DFT results

Q: What does DFT-r2SCAN give for Bi<sub>2</sub>Ti<sub>4</sub>P (I4/mcm)?
A: The quadrupole coupling size (Bi) is 187 MHz, the highest NQR line (Bi) is 31.0 MHz, the field gradient Vzz (P) is 7.70 ×10²¹ V/m² and the field gradient's asymmetry (P) is 0.00.

Task: estimate the DFT-r2SCAN result for AlNiTi (P-62m).
Answer: quadrupole coupling size (Al) 4.17 MHz and highest NQR line (Al) 1.25 MHz

Q: What does DFT-r2SCAN give for ZrHf<sub>2</sub> (I4/mmm)?
A: The quadrupole coupling size (Zr) is 8.10 MHz and the highest NQR line (Zr) is 2.43 MHz.

Q: What does r2SCAN+rVV10 give for SrTlKCl<sub>6</sub> (P-31c)?
A: The quadrupole coupling size (Cl) is 24.9 MHz and the highest NQR line (Cl) is 12.7 MHz.

Task: estimate the DFT-r2SCAN result for MoPt9Cu2 (P4/mmm).
Answer: quadrupole coupling size (Cu) 3.23 MHz and highest NQR line (Cu) 1.62 MHz

Q: What does r2SCAN+rVV10 give for C<sub>12</sub>H<sub>17</sub>NO<sub>3</sub>S (P-1)?
A: The quadrupole coupling size (S) is 1.83 MHz and the highest NQR line (S) is 0.946 MHz.

Task: estimate the DFT-r2SCAN result for CdRa<sub>2</sub>B<sub>6</sub>O<sub>12</sub> (R-3).
Answer: quadrupole coupling size (B) 2.51 MHz and highest NQR line (B) 1.34 MHz

Q: What does DFT-r2SCAN give for Sc8GaS4 (I4/m)?
A: The quadrupole coupling size (S) is 2.27 MHz and the highest NQR line (S) is 1.19 MHz.

Q: What does r2SCAN+rVV10 give for C<sub>24</sub>H<sub>10</sub>N<sub>2</sub>Na<sub>2</sub>O<sub>18</sub>Zn<sub>4</sub> (C2/m)?
A: The quadrupole coupling size (Zn) is 10.2 MHz, the highest NQR line (Zn) is 3.06 MHz, the field gradient Vzz (N) is -9.49 ×10²¹ V/m², the field gradient's asymmetry (N) is 0.43, the quadrupole coupling size (N) is 4.69 MHz and the highest NQR line (N) is 4.03 MHz.

Task: estimate the DFT-r2SCAN result for CuLiCO<sub>3</sub> (Ibca).
Answer: quadrupole coupling size (Cu) 40.1 MHz, highest NQR line (Cu) 20.1 MHz, field gradient Vzz (C) 2.62 ×10²¹ V/m² and field gradient's asymmetry (C) 0.02

Q: What does DFT-r2SCAN give for CrB<sub>2</sub>O<sub>6</sub> (Ibam)?
A: The quadrupole coupling size (B) is 1.39 MHz and the highest NQR line (B) is 0.724 MHz.

Q: What does r2SCAN+U give for Cs2RbPuBr6 (P21/c)?
A: The quadrupole coupling size (Rb) is 3.04 MHz and the highest NQR line (Rb) is 1.52 MHz.

Task: estimate the DFT-r2SCAN result for Zn<sub>2</sub>PdCa<sub>2</sub>P<sub>3</sub> (P6<sub>3</sub>/mmc).
Answer: quadrupole coupling size (Zn) 2.74 MHz and highest NQR line (Zn) 0.822 MHz

Task: estimate the DFT-r2SCAN result for Mo<sub>2</sub>SrBaO<sub>8</sub> (I-4m2).
Answer: quadrupole coupling size (Sr) 11.6 MHz and highest NQR line (Sr) 1.94 MHz

Task: estimate the DFT-r2SCAN result for Zn<sub>2</sub>Pt<sub>2</sub>Hf (Fddd).
Answer: quadrupole coupling size (Zn) 19.3 MHz and highest NQR line (Zn) 5.75 MHz

Task: estimate the DFT-r2SCAN result for In<sub>2</sub>ZnCa<sub>4</sub> (R-3m).
Answer: quadrupole coupling size (In) 31.1 MHz and highest NQR line (In) 5.18 MHz

Q: What does r2SCAN+U+rVV10 give for CsMnIn2Cl5 (I4/mcm)?
A: The quadrupole coupling size (Mn) is 14.2 MHz, the highest NQR line (Mn) is 4.25 MHz, the field gradient Vzz (In) is -3.11 ×10²¹ V/m², the field gradient's asymmetry (In) is 0.65, the quadrupole coupling size (In) is 58.1 MHz and the highest NQR line (In) is 9.34 MHz.

Task: estimate the r2SCAN+rVV10 result for SnFr<sub>2</sub>As<sub>2</sub> (Ibam).
Answer: quadrupole coupling size (As) 156 MHz and highest NQR line (As) 82.4 MHz

Q: What does DFT-r2SCAN give for ZnPt<sub>2</sub>CaSi<sub>2</sub> (P-3m1)?
A: The quadrupole coupling size (Zn) is 8.17 MHz, the highest NQR line (Zn) is 2.45 MHz, the field gradient Vzz (Si) is 3.95 ×10²¹ V/m² and the field gradient's asymmetry (Si) is 0.00.

Task: estimate the DFT-r2SCAN result for CuCoNa<sub>2</sub>H<sub>6</sub> (P-3m1).
Answer: quadrupole coupling size (Co) 20.1 MHz, highest NQR line (Co) 4.30 MHz, field gradient Vzz (Cu) -10.5 ×10²¹ V/m², field gradient's asymmetry (Cu) 0.00, quadrupole coupling size (Cu) 55.9 MHz and highest NQR line (Cu) 27.9 MHz

Q: What does DFT-r2SCAN give for MnNiRbS<sub>3</sub> (P2<sub>1</sub>/m)?
A: The quadrupole coupling size (Mn) is 9.07 MHz and the highest NQR line (Mn) is 2.68 MHz.

Q: What does DFT-r2SCAN give for Ga<sub>3</sub>Zn<sub>2</sub>Mg<sub>2</sub> (C2/m)?
A: The quadrupole coupling size (Zn) is 6.68 MHz and the highest NQR line (Zn) is 1.83 MHz.

Q: What does DFT-r2SCAN give for Al<sub>2</sub>NaKH<sub>8</sub> (R-3m)?
A: The quadrupole coupling size (Na) is 1.55 MHz, the highest NQR line (Na) is 0.775 MHz, the field gradient Vzz (Al) is 0.025 ×10²¹ V/m², the field gradient's asymmetry (Al) is 0.00, the quadrupole coupling size (Al) is 0.088 MHz and the highest NQR line (Al) is 0.026 MHz.

Q: What does DFT-r2SCAN give for PdCaSrO<sub>3</sub> (Imm2)?
A: The quadrupole coupling size (Ca) is 1.72 MHz and the highest NQR line (Ca) is 0.343 MHz.